Calculated properties

We ran r2SCAN + harmonic transition-state theory on chlorine hopping between interstitial positions in TiSi₂ (Fddd) (in its equilibrium configuration Cl kicks out a host Si and occupies its site, along the fastest diffusion direction [001], axes chosen with a shortest and c longest) (remark: not checked against measurements; most of the impurity would be trapped at vacancies, so a measured diffusivity would be lower) and found that its log₁₀ D (D in m²/s) at 100 °C is -24.3, its log₁₀ D (D in m²/s) at 400 °C is -16.6, its log₁₀ D (D in m²/s) at 800 °C is -13.1, its Arrhenius activation energy E_a of diffusion at 400 °C is 1.26 eV and its log10 of the diffusion pre-exponential factor D_0 (m²/s) at 400 °C is -7.2.